LDA run on Co2PtAl4 (R-3m), R-3m order with 50% unlike pairs (remark: doubtful: it includes the strain energy of another functional's geometry) finished: total energy with respect to the R-3m configuration with 100% unlike-atom pairs = -35.43 meV/atom